(111)-oriented tetragonal Hf₃Ge₂ surface in P4/mbm, tetragonal by r2SCAN meta-GGA => vacuum work function 4.19 eV
(100)-oriented cubic La₄Ir₆O₁₉ surface in I23, cubic by r2SCAN meta-GGA => vacuum work function 4.98 eV
(101̄1)-oriented κ-phase Hf₉W₄Co surface, non-spin-polarized by r2SCAN meta-GGA => vacuum work function 3.90 eV
(101̄2)-oriented hexagonal Zr₅Ge₄ surface in P6₃/mcm, hexagonal by r2SCAN meta-GGA => vacuum work function 3.53 eV
Lu2AsTe in R-3m, (10-17) surface by r²SCAN+rVV10 => vacuum work function 3.54 eV
(101)-oriented orthorhombic CoTh₃Te₂ surface in Cmcm, orthorhombic by r2SCAN meta-GGA => vacuum work function 3.03 eV
Pt5PbSi in P4/mmm, (113) surface by r2SCAN meta-GGA => vacuum work function 4.85 eV
(0001)-oriented trigonal Ni₂V₄O₉ surface in P3̄c1, trigonal by r²SCAN+rVV10 => vacuum work function 3.90 eV
(201)-oriented orthorhombic Sc₃CoGe₂ surface in Pnma, orthorhombic by r2SCAN meta-GGA => vacuum work function 3.82 eV
(116)-oriented tetragonal ThCu₂Ge₂ surface in I4/mmm, tetragonal by DFT (PBEsol) => vacuum work function 3.93 eV
(110)-oriented tetragonal Ti₂Rh₃Cu surface in P4/mmm, tetragonal by r2SCAN meta-GGA => vacuum work function 4.61 eV
(110)-oriented tetragonal W₃Si₄ surface in I4/mmm, tetragonal by r²SCAN+rVV10 => vacuum work function 4.49 eV
(211)-oriented tetragonal SrPd₄Te₂ surface in P4₂/mnm, tetragonal by r2SCAN meta-GGA => vacuum work function 4.20 eV
(211)-oriented orthorhombic ZrGe surface in Pnma, orthorhombic by r²SCAN+rVV10 => vacuum work function 3.84 eV
Th5Tc3 in P63/mcm, (11-22) surface by r²SCAN+rVV10 => vacuum work function 3.24 eV
NdCo2B2 in I4/mmm, (001) surface, no spin by r2SCAN meta-GGA => vacuum work function 2.00 eV
(105)-oriented tetragonal CeCo₂Ge₂ surface in I4/mmm, tetragonal by r2SCAN meta-GGA => vacuum work function 3.75 eV
(211)-oriented C15 HoRh₂ surface by r2SCAN meta-GGA => vacuum work function 3.88 eV
(015)-oriented orthorhombic Sc₆Pt₅ surface in Immm, orthorhombic by r²SCAN+rVV10 => vacuum work function 3.30 eV
Sc3MgAg4 in P4/mmm, (110) surface by r2SCAN meta-GGA => vacuum work function 3.75 eV
(112)-oriented tetragonal Rh₂NbIn surface in I4/mmm, tetragonal by r²SCAN+rVV10 => vacuum work function 4.48 eV
(101̄4)-oriented rhombohedral Nb₆Cu₇ surface in R3̄m, rhombohedral by r2SCAN meta-GGA => vacuum work function 4.02 eV
Ta2N in P42/mnm, (301) surface by r2SCAN meta-GGA => vacuum work function 3.87 eV
(012)-oriented monoclinic Zr₂CoP surface in P2₁/m, monoclinic by r2SCAN meta-GGA => vacuum work function 3.83 eV